Simulation summary

Q: What does MS-B86bl give for CuInNi₂ (space group Pmmm)?
A: The heat of formation is -0.01 eV atom⁻¹.